Computed values

r2SCAN run on Zr2Au2Ga3 (Cmcm) finished: shortest Ga–Ga bond length = 2.52 Å, shortest Au–Ga distance = 2.62 Å, shortest Zr–Ga distance = 2.86 Å, shortest Zr–Au distance = 2.91 Å
r2SCAN+rVV10 run on Sr3La2PuTe6 (C2/m) finished: shortest Pu–Te distance = 3.22 Å, shortest La–Te distance = 3.25 Å, shortest Sr–Te distance = 3.28 Å
r2SCAN run on NaPaGeO5 (C2/c) finished: shortest Ge–O distance = 1.75 Å, shortest Pa–O distance = 2.13 Å, shortest Na–O distance = 2.34 Å
r2SCAN+rVV10 run on Ba3InP (C2/m) finished: shortest In–In bond length = 2.90 Å, shortest Ba–P distance = 3.06 Å
r2SCAN run on CeZn2Al2 (I4/mmm) finished: shortest Zn–Zn bond length = 2.45 Å, shortest Zn–Al distance = 2.58 Å, shortest Ce–Zn distance = 3.21 Å
r2SCAN run on CrFeRuGa (Imm2) finished: shortest Cr–Fe distance = 2.50 Å, shortest Fe–Ga distance = 2.56 Å, shortest Ru–Ga distance = 2.62 Å
r2SCAN run on HfAu5 (C2/m) finished: shortest Au–Au bond length = 2.84 Å, shortest Hf–Au distance = 2.88 Å
r2SCAN+rVV10 run on Ca6As2PCl3 (C2/m) finished: shortest Ca–P distance = 2.81 Å, shortest Ca–As distance = 2.86 Å, shortest Ca–Cl distance = 3.04 Å
r2SCAN run on Ca2MgZn3Ga4 (P-4m2) finished: shortest Zn–Ga distance = 2.46 Å, shortest Mg–Ga distance = 2.66 Å, shortest Ca–Zn distance = 3.18 Å
r2SCAN run on ScCr2B4 (Immm) finished: shortest B–B bond length = 1.77 Å, shortest Cr–B distance = 2.24 Å, shortest Sc–B distance = 2.43 Å
r2SCAN run on Li2CuP4O12 (P-1) finished: shortest P–O distance = 1.47 Å, shortest Cu–O distance = 1.92 Å, shortest Li–O distance = 1.95 Å
r2SCAN+U run on MgVP2O7 (C2) finished: shortest P–O distance = 1.52 Å, shortest Mg–O distance = 2.08 Å, shortest V–O distance = 2.10 Å
r2SCAN+rVV10 run on Rb3CaHg2Br9 (P-3m1) finished: shortest Hg–Br distance = 2.76 Å, shortest Ca–Br distance = 2.81 Å, shortest Rb–Br distance = 3.89 Å
r2SCAN run on KMnNpO6 (P312) finished: shortest Mn–O distance = 1.90 Å, shortest Np–O distance = 2.01 Å, shortest K–O distance = 2.74 Å
r2SCAN run on Cd2OSe (Pnma) finished: shortest Cd–O distance = 2.15 Å, shortest Cd–Se distance = 2.66 Å
r2SCAN run on HfTiMo14 (Cmmm) finished: shortest Mo–Mo bond length = 2.68 Å, shortest Hf–Mo distance = 2.74 Å, shortest Ti–Mo distance = 2.74 Å
r2SCAN run on tantalum digermanide (P4/nmm) finished: shortest Ge–Ge bond length = 2.51 Å, shortest Ta–Ge distance = 2.73 Å
r2SCAN run on FrHg3F7 (C2/m) finished: shortest Hg–F distance = 2.16 Å, shortest Fr–F distance = 2.92 Å
r2SCAN run on CaMn3N3 (P2_1/m) finished: shortest Mn–N distance = 1.94 Å, shortest Ca–N distance = 2.47 Å
r2SCAN run on BaMn2AsN2 (P-1) finished: shortest Mn–N distance = 1.74 Å, shortest Mn–As distance = 2.43 Å, shortest Ba–N distance = 2.75 Å
r2SCAN run on SrMgBiH (P4/nmm) finished: shortest Sr–H distance = 2.56 Å, shortest Mg–Bi distance = 2.94 Å
r2SCAN+rVV10 run on Ba8Pd3Ag (R-3m) finished: shortest Ba–Pd distance = 3.15 Å, shortest Ba–Ag distance = 3.29 Å
r2SCAN run on Sr5Si3H (I4/mcm) finished: shortest Si–Si bond length = 2.40 Å, shortest Sr–H distance = 2.50 Å, shortest Sr–Si distance = 3.27 Å
r2SCAN run on ScCoSn (P4/nmm) finished: shortest Co–Sn distance = 2.63 Å, shortest Sc–Co distance = 2.75 Å